DFT results

formula, space group, theory, result
LaYGe₂, "Pmc2₁, No. 26", r2SCAN, site moments (La) 0.04 μB; site moments (Y) 0.05 μB
MnPd₃Au₂, "Cmmm, No. 65", r2SCAN, site moments (Mn) 4.28 μB; site moments (Au) 0.04 μB